the reaction RuCl4* + AlH2* → AlH2Cl* + RuCl3* on Ru(0001) | optB88-vdW//rev-vdW-DF2 (remark: this method puts whole depositions too far uphill) | reaction energy E_rxn, non-interacting separate adsorbates -0.37 eV
surface reaction MoO(OH)Br2(ads) + H(ads) → MoOBr2(ads) + H2O(ads) on Mo(321) | rev-vdW-DF2 (remark: this method puts whole depositions too far uphill; a pose with a barely broken bond is lower) | reaction energy E_rxn, non-interacting separate adsorbates 1.21 eV